DFT results

## bare monoclinic HfO2(-111), surface Hf atom (bonded to 6 O, and to O of the adsorbate; 1.1 Å below the adsorbate-free surface's top heavy atom) beside the adsorbed product of the step MoO2Cl2 → MoO2Cl* + Cl*, coverage 0.76 per nm²
r2SCAN ΔSCF on r2SCAN+rVV10 geometries results
remark: its lab check passed, but had no case like this; its calibration, in a metal, may not carry over; the product may have lower forms; less sure for a transition metal in a compound
Hf 4f7/2 core-level binding energy (CLBE, from the surface's pre-adsorption vacuum level, aligned to one measured peak): 21.46 eV